DFT results

formula & symmetry & system & method & remark & surface energy [J/m2] \\
\hline
HfCuCsTe3 & Cmcm & (130)-oriented surface & r²SCAN+rVV10 & - & 0.40 \\
Fe7Mn2Si3 & Cmcm & (010)-oriented surface & r2SCAN & - & 1.71 \\
PtW3C2 & P-6m2 & (0001)-oriented surface & r2SCAN & - & 2.69 \\
LuSrBaH7 & C2/c & (100)-oriented surface & r2SCAN & - & 0.37 \\
ordered TaNiIn0.75Ga0.25 & P-43m & (110)-oriented surface, ISPIN = 1 & PBEsol & - & 2.34 \\
KLi3In4Te8 & P-4 & (210) surface & r²SCAN+rVV10 & perhaps lowered by a distortion & 0.40 \\
Cu3Al2W2O12 & Pn-3 & (100) surface & r²SCAN+U & - & 1.32 \\
Ti3Te2S4 & P-3m1 & (0001)-oriented surface & r²SCAN+rVV10 & - & 0.18 \\
VCoP & Pnma & (210) surface & r2SCAN & - & 2.06 \\
ordered Mg0.8Cd0.2S & I-4 & (210)-oriented surface & r²SCAN+rVV10 & - & 0.73 \\
Rb2HgI2Cl2 & P21/m & (011) surface & r²SCAN+rVV10 & - & 0.17 \\
AlMnZr & Cmcm & (010)-oriented surface & r2SCAN & - & 1.80 \\
Na3AsSe3 & P2_13 & (301)-oriented surface & r²SCAN+rVV10 & - & 0.43 \\
PaGa3 & P63/mmc & (20-21) surface & r2SCAN & - & 1.28 \\
Pd9As8 & Fm-3m & (210)-oriented surface & r²SCAN+rVV10 & - & 1.04 \\
TiNa2O3 & Cc & (131)-oriented surface & r2SCAN & perhaps lowered by a distortion & 0.90 \\
HfCu2I6 & P-3 & (01-12)-oriented surface & r²SCAN+rVV10 & - & 0.12 \\
Sr2GeVO6 & I4/mmm & (101)-oriented surface & r2SCAN & - & 0.79 \\
fluorite-type Ga2Pt & Fm-3m & (110)-oriented surface & r2SCAN & - & 1.13 \\
Ru4Ge3 & I-43d & (100)-oriented surface & r2SCAN & - & 0.90 \\
CuSc2Si2 & P4/mbm & (211)-oriented surface & r2SCAN & - & 1.49 \\
Li6TlSn8Br24 & C2 & (130) surface & r2SCAN & - & 0.11 \\
LiGeIrO4 & P4_122 & (102)-oriented surface & r2SCAN & may be polar & 1.34 \\
Hf2N2Po & P2_1/c & (100)-oriented surface & r2SCAN & perhaps lowered by a distortion & 0.60 \\
AlBa2NaO4 & Cmc2_1 & (111)-oriented surface & r2SCAN & - & 0.59 \\
Zr4SnB2N2 & P-6m2 & (0001) surface & PBEsol & - & 1.90 \\
CdLi4Te3 & C222_1 & (111)-oriented surface & r²SCAN+rVV10 & - & 0.38 \\
La4Si2TeS & R-3m & (01-18) surface & r²SCAN+rVV10 & - & 0.74 \\
VCsO2Cl2 & Pnma & (111)-oriented surface & r²SCAN+rVV10 & - & 0.24 \\
CoFeSi & Pnma & (100)-oriented surface & r2SCAN & - & 1.73 \\
CrRb3Se4 & Pnma & (010)-oriented surface & r²SCAN+rVV10 & - & 0.29 \\
Sc2YO4 & Cmcm & (023)-oriented surface & r2SCAN & - & 1.26 \\